Crystal  Space group  Case  Theory  Remark  Result
bilayer of GaSe-type Ga2SSe (S-Ga-Ga-Se from the bottom) on HfS2 in AbC BaaB stacking  -  atomic planes listed from the bottom, A/B/C for anions, layers strained to share one in-plane unit cell  rev-vdW-DF2  not checked against measurements  valence band maximum relative to the vacuum above -6.030 eV; conduction band minimum relative to the vacuum above -5.092 eV
aqueous [AgBr(H2O)2]  -  distorted T-shaped, singlet  ωB97M-V/SMD//B3LYP-D4 with no outer waters  -  HOMO energy -9.109 eV; LUMO energy (may be a diffuse state) 0.406 eV; continuum solvation energy -109.2 kJ/mol; dipole moment 11.90 D
model 2 of the a-SiO$_{2}$/a-InGaZnO$_{4}$ interface with a nearby oxygen vacancy  -  at a depth of 0.5 Å in amorphous InGaZnO$_{4}$ from interface 2  TASK  one site in one model; one charge is only metastable; the defect moves or rebonds away from this site; a lower structure may be missing; the same calculation in HSE06 missed its lab check  transition level above valence band of amorphous InGaZnO4 (+2/+1) 3.82 eV
clean α-quartz SiO$_{2}$(0001) with siloxane-bridge termination  -  etch step (*O)3SiF + HF(g) + H2O(g) → (*O)2SiF2 + *OH + H2O(g) (HF breaking the Si-O back bond, with H2O as the proton's relay; once the site has reacted with 1 HF), 1.44 nm² surface cell  rev-vdW-DF2//r2SCAN+rVV10  not checked against measurements; a better way to the gas may need less  desorption energy of the gaseous product 0.48 eV
monoclinic ZrO2  P21/c  La on Zr's site next to Ta on Zr's site, charge +1, spin 1/2, about C1 symmetry  DD-PBE0 on HSE06 geometries  a lower, rearranged state exists  net spin on all the La atoms 0.02 electrons; net spin on all the O atoms 1.02 electrons; net spin on all the Ta atoms -0.02 electrons; net spin on all the Zr atoms -0.02 electrons
zinc-blende InP  F-43m  Ge on P's site, charge 0, spin 1/2, about C1 symmetry, nucleus: In with 3 P at 2.56 to 2.58 Å and 1 Ge at 2.58 Å, 2.58 Å from the atom with the most spin  DD-PBE0 on HSE06 geometries  sensitive to the k-mesh  net spin on the atom (in its Voronoi cell) 0.005 electrons
baddeleyite-type HfO$_{2}$  -  substitutional silicon on the hafnium site next to substitutional niobium on the hafnium site, charge -1, spin 1, about C1 symmetry, nucleus: Hf with 7 O at 2.04 to 2.26 Å, 3.57 Å from the atom with the most spin  HSE  hardly checked against measurements for such a metal; the isotropic part lacks core polarization  isotropic ¹⁷⁷Hf hyperfine coupling a 5.83 MHz; axial ¹⁷⁷Hf hyperfine coupling b (A∥ = a + 2b) -0.20 MHz
lone Ti adatom at a step of Nb(110) whose edge runs along a close-packed row  -  -  transition-state theory on r2SCAN+rVV10 with PBEsol's prefactor  this method missed its lab check on barriers; functionals disagree on its spin; the slab's magnetism may be an artefact; the prefactor is assumed, and may be tenfold off  rate per path of descending the step by exchange (25 °C) 940 s⁻¹; rate per path of descending the step by exchange (100 °C) 67000 s⁻¹; rate per path of descending the step by exchange (250 °C) 8.7e+06 s⁻¹; rate per path of descending the step by exchange (400 °C) 1.3e+08 s⁻¹
adlayer of Cp on Al/Cu-terminated θ-CuAl2(101)  -  surface cell area 1.88 nm²  r2SCAN+rVV10//rev-vdW-DF2  not checked against measurements  mean formation energy per adsorbate (0.5 per nm², against CH4(g) and H2(g)) 5.79 eV; mean formation energy per adsorbate (1.1 per nm², against CH4(g) and H2(g)) 5.81 eV; mean formation energy per adsorbate (1.6 per nm², against CH4(g) and H2(g)) 5.82 eV; mean formation energy per adsorbate (2.1 per nm², against CH4(g) and H2(g)) 5.84 eV; mean formation energy per adsorbate (3.2 per nm², against CH4(g) and H2(g)) 6.05 eV; mean formation energy per adsorbate (4.3 per nm², against CH4(g) and H2(g)) 6.20 eV
hydroxylated rutile SnO2(110), with 4.7 terminal OH and 4.7 bridging OH per nm²  -  ordered monolayer of the aminosilane C14H16F17NSi (O-H* + R-SiMe2(NMe2) → O-SiMe2R* + HNMe2, R = 1H,1H,2H,2H-perfluorodecyl), coverage 2.33 molecules nm⁻², 1 per surface cell  rev-vdW-DF2  this kind of calculation missed its lab check; sensitive to the slab's thickness; such tilts were far too large  tilt of the tails from the surface normal 48 degrees
Si replacing Al near the interface of an amorphous Al$_{2}$O$_{3}$ layer on amorphous SiO$_{2}$  -  1.7 Å deep in the a-Al$_{2}$O$_{3}$ layer measured from interface 2, bonded to 4 O  r²SCAN  one site in one model; a metastable level in HSE06; includes a wider rearrangement of the stack; not converged with the cell's size; an unsure charge correction; the same calculation in HSE06 missed its lab check  transition level above valence band of amorphous Al2O3 (0/-1) 2.88 eV
reaction 2 Ru(Me-amd)2(CO)2(g) + 3 SiH3N(CH3)2(g) → Ru2Si3(s) + 4 CH3NCCH2(g) + 3 CH3NCH2(g) + 4 HCN(g) + 4 CO(g) + 12 H2(g)  -  Me-amd: N,N'-dimethylacetamidinate  rev-vdW-DF2  this method missed its lab check, putting depositions too far uphill  electronic reaction energy 18.83 eV; reaction free energy with each gas at 1 bar (200 °C) 1.42 eV; reaction free energy with each gas at 1 bar (300 °C) -1.60 eV; reaction free energy with each gas at 1 bar (400 °C) -4.65 eV